{"formula": "pristine Ir(111)", "case": "adsorbed product of the step Ti(NMe2)3* → Ti(NMe2)2* + NMe2* (earlier: Ti(NMe2)4 dissociates at its bond to NMe2), adsorbed at an areal density of 0.98/nm²", "xc": "r²SCAN on r²SCAN+rVV10 geometries", "remark": "the product may have lower forms", "work function after adsorption [eV]": 3.40}